Simulation summary

compound, space group, case, method, result
ordered Cd0.5Zn0.5Se, "P-4m2, tetragonal", "(001) biaxial strain, ε∥ = +2%, ε⊥ = 0", PBEsol, strain energy 6.562 meV/atom; average in-plane stress (σxx + σyy)/2 (tensile > 0) 2.262 GPa
zinc-blende BeTe, -, +0.5% strain applied along the [001] axis, SCAN, "strain energy 0.121 meV/atom; uniaxial stress (+ tensile, − compressive) 0.410 GPa"